Calculated properties

HSE06+rVV10 on r2SCAN+rVV10 geometries gives Ir single atom + V_Te(top) in free-standing 1H-MoTe2 monolayer (landing site when arriving from above, periodic 62-atom sheet) an absolute HOMO level on the vacuum scale, atom side of -5.12 eV and an energy of the lowest unoccupied state referenced to the atom-side vacuum level of -4.17 eV.